First-principles data

formula & space group & case & method & remark & result \\
\hline
ZnSnO$_{3}$ & I4/mcm & - & AM05 & doubtful & hole mass (harmonic mean over directions) 1.909 m_e \\
C8H20AsLiO4 & C2/c & at 9 GPa & r2SCAN+rVV10 & - & largest spin moment on one atom 0.760 μB \\